DFT results

At the PBE0-D3(BJ) level, the gas-phase reaction V(NtBu)(OtBu)3 → V(NtBu)(OtBu)2 + OtBu shows a V-O bond length to the leaving ligand in the reactant of 1.762 Å, a total Wiberg-Mayer bond order to the leaving ligand of 0.92, a compliance-based force constant of the bond that breaks of 373 N/m, a q_Bader(LG), reactant (LG = leaving group) of -0.53 e and a De (frozen fragment geometries) of 390 kJ mol⁻¹.